Simulation summary

When gaseous ZnCl(O2CH) (name: chloro(formato)zinc) is calculated with PBE0-D3(BJ)//ωB97X-D3(BJ) (remark: not checked against measurements), the vertical ionization energy is 10.92 eV, the adiabatic ionization energy (the cation is rearranged) is 10.65 eV, the adiabatic electron affinity is 1.01 eV and the anion vertical detachment energy is 2.27 eV.